Calculated properties

hexagonal tantalum selenide (TaSe2) [#194] | SevenNet-l3i5 (machine-learned potential) (remark: doubtful: it includes the strain energy of another functional's geometry) | energy of formation -0.79 eV per atom
monoclinic Mg6SSe2Te3 [#8] | PET-OMAD-S (machine-learned potential) | energy of formation -1.03 eV per atom
Sn5S7Se3 [Cm], sheet, 1 layer | PBE+D3(BJ) | energy of formation -0.39 eV per atom
WMoSi4 [C2/m] | DFT (PBE) | energy of formation -0.42 eV per atom